Calculated properties

Fe in Im-3m, Mn on Fe's site at the 1/2⟨111⟩ edge dislocation, Burgers vector 1/2⟨111⟩, line along ⟨112⟩, glide plane (110), one defect per 7.0 Å of line | RPBE | nearest-neighbor distance of Mn at the dislocation core 2.48 Å | Löwdin charge on Mn at the dislocation core 0.44 e | distance of the lowest-energy site from the dislocation core centre 1.5 Å | excess Voronoi cell volume at its preferred segregation site in the solute-free core 16.6 %